Sc3ZrCu2 [P4/mmm] | r²SCAN | mean Bader basin volume V_Bader of Sc 12.7 Å³ | mean Bader basin volume V_Bader of Zr 30.9 Å³ | mean Bader basin volume V_Bader of Cu 23.2 Å³
C12H11NO3 [P-1] | r²SCAN+rVV10 | C24 3.9 GPa | C25 5.9 GPa | C26 0.1 GPa | C34 4.1 GPa | C35 -0.7 GPa | C36 1.0 GPa